DFT results

1. monoclinic zirconia (#14), Si(Zr)–Ca(Zr) pair: r²SCAN (remark: the host may rearrange around Ca_Zr–Si_Zr(0)) transition level above valence band (0/-2) 0.80 eV
2. La2Ti2SiO9 (C2/m), N on O's site, site 4i at 0.47 0 0.81: r2SCAN with HSE06 band edges emission width at 300 K (electron capture at charge 0) 0.74 eV
3. Co1 Fe3(010) surface (#63), outermost layer Co1 Fe3, subsurface Co1 Fe3: r²SCAN tensile surface stress averaged over directions 2.1 N/m
4. Be1 Te4 Zn3 (#215), Zn(Te): r2SCAN+rVV10 with HSE06 band edges emission width at 300 K (electron capture at charge 0) 0.33 eV